First-principles data

Within DD-r2SCAN + one-dimensional multiphonon theory with HSE06 coupling, substitutional Sr on the Al site (Sr_Al) in aluminum nitride (total spin moment of 2 μB in the +1 charge state and 1 μB in the 0 charge state) (remark: from an extrapolated curve; such values missed their lab check badly, and real capture can be far faster) is found to have a direct multiphonon hole capture cross-section at 300 K, charge state 0 of 1.7e-15 cm².
A C atom (in CHO2; bonded to H and 2 O) of reacted HCOOH (split into CHO2 (on Y) and H (on O)) on bixbyite-phase Y2O3 (111) surface after fluorination (3.1 × 10¹⁴ bridging F atoms/cm²) (coverage = 0.52/nm2) was studied in r2SCAN on r2SCAN+rVV10 geometries (remark: other products may be lower; less sure, as electrons probably drifted into a level that the hole pulls down), where its net Bader charge of the core-ionized carbon atom, core-hole charge included equals 0.47 e and its Bader electrons gained by the adsorbate upon core-hole creation (overestimates the charge transfer) equals 0.36.
Within HSE06, a F–N defect pair (F_O–N_O) in magnesia (charge +1, spin 1/2, about C2 symmetry, nucleus: O with 6 Mg at 2.09 to 2.12 Å, 2.97 Å from the atom with the most spin, mean of 2 alike) is found to have a Fermi contact hyperfine coupling a_iso of ¹⁷O of -6.48 MHz, an anisotropic part b of the ¹⁷O hyperfine interaction (A∥ = a_iso + 2b) of -4.75 MHz, a ¹⁷O quadrupole coupling constant of -0.40 MHz, an electric field gradient asymmetry parameter of 0.43, a Voronoi atomic spin population ρ of 0.026 electrons and a s-orbital spin population in the atom's PAW sphere of 0.001 electrons.
Within rev-vdW-DF2, the reaction Mo(CH2CHCH2)Cp(CO)2* → Mo(CH2CCH2)Cp(CO)2* + H* on Mo(321) precovered with 1.8 (Cp) per nm² (1.67 nm² of surface per periodic cell) (remark: this method missed its lab check on clean surfaces' barriers; the clean surface was searched harder than the layer; it binds differently on the clean surface) is found to have a change in transition-state energy from the clean surface, with both energies relative to the gas of 0.94 eV.
Within rev-vdW-DF2, Si3H8* → SiH3SiH2SiH2* + H* on the Ni-terminated δ-Ni2Si(100) surface (b < a < c setting) with 13.4 Si/nm² preadsorbed (1.05 nm² of surface per periodic cell) (remark: this method missed its lab check on clean surfaces' barriers; the surface itself rearranges) is found to have an activation energy (Ea) relative to the adsorbed reactant state of 0.57 eV, an activation barrier for the back reaction starting from separately adsorbed products of 1.91 eV and an Ea,app (from the gas-phase reactant) of -0.05 eV.
An O atom (neighbours In at 2.09 Å (which has 5 O), In at 2.14 Å (4 O), In at 2.21 Å (5 O), In at 2.21 Å (6 O)) in low-density a-InGaZnO4 (ρ = 5.53 g/cm³) (defect-free, melt-quenched sample 7, broadened by 1 eV, energy scale aligned to the experimental peak of ZnO) was studied in r2SCAN with half a core hole (remark: not checked against measurements; a learned potential made the glass), where its O K-edge σ_abs at peak 1 of 3 equals 1.13 Mb, its O K-edge XANES peak height (absolute cross section, 2nd of 3 peaks) equals 0.98 Mb and its maximum cross-section of the 3rd of 3 peaks in the O K-edge absorption spectrum equals 0.84 Mb.
Within PBEsol on r2SCAN geometries, Nb dissolved in titanium monocarbide (Fm-3m, cubic) (Δμi ≤ 0 and vacancy E_f ≥ 0 as the only bounds on the rich limits, no limits from other compounds) (remark: not checked against measurements) is found to have an activation energy for interstitial diffusion at equilibrium under Ti-rich conditions, referenced to the most stable site of 11.83 eV and an activation energy for interstitial diffusion at equilibrium under C-rich conditions, referenced to the most stable site of 12.50 eV.
Within PBEsol on r2SCAN geometries, a single Ga impurity atom in densified SiO2 glass (total charge +2, EF halfway between the band edges, sample mean over cells with the metal at each cell's lowest-energy site) (remark: not checked against measurements; the glass is a bond-switching model) is found to have a solution energy with bulk gallium as the reference state of 3.55 eV and an E_sol vs. isolated Ga atom of 0.48 eV.
Within PBEsol ΔSCF on r2SCAN+rVV10 geometries, a C atom (in C16H41HfN4; bonded to 2 H, N and C; C-N 1.47 Å, C-C 1.52 Å; one of 5 alike) of reacted Hf(NEt2)4 (turned into C16H41HfN4 (with H from the slab, on O)) on hydroxylated monoclinic HfO2(-111), with 2.3 terminal OH and 2.3 bridging OH per nm² (coverage 0.57 per nm²) (remark: its lab check passed, but had no case like this; other products may be lower) is found to have a BE(C 1s) relative to E_vac of the surface prior to adsorption (single-line experimental calibration) of 290.24 eV.
Within rev-vdW-DF2, an ordered monolayer of the thiol C11H24S (R-SH → RS* + ½ H2, R = undecyl) on uncoated NiAl(110) substrate (1-molecule cell, 4.33 molecules/nm²) (remark: not checked against measurements) is found to have a ΔE_rxn per molecule (vs uncoated surface + gas, negative if favourable) of -2.00 eV, a monolayer formation energy per unit area from the uncoated surface and the gas (negative if favourable) of -8.7 eV/nm² and a Φ_bare of 4.95 eV.
an O dangling bond (back-bonded to two Hf atoms) with added H near the amorphous HfO2/monolayer MoS2 interface (within non-crystalline HfO2, 1.2 Å from interface no. 1) was studied in HISS (remark: one site in one model; shallow levels aren't counted; a lower structure may be missing), where its q (stable for all EF in the 1L-MoS2 gap) equals 0.00 e.
polar orthorhombic (Pca21) HfO2 with C on 3.12% of the anion sites and compensating vacancies on 3.12% of the O sites (stress-free, Hf32C2O60 cell, uniform polarization reversal with the polar and spacer layers swapping roles) was studied in r²SCAN (remark: not checked against measurements; an electronic state is unsure), where its E_reversed − E_initial (dopants fixed in place) equals 36.5 meV per formula unit and its spontaneous polarization Ps (half the switched charge along c) equals 43.8 μC/cm2.